Simulation summary

Q: What does HSE06+BSE give for CdCl6NaRbSn (space group #146)?
A: The binding energy of the lowest direct exciton is 0.684 eV, the energy of the lowest bright exciton is 3.037 eV and the refractive index at 589 nm with excitons is 2.181.